DFT results

1. anti-NiAs-type niobium nitride: PBE lowest ω_opt(Γ) (< 0 if imaginary) 168.6 cm-1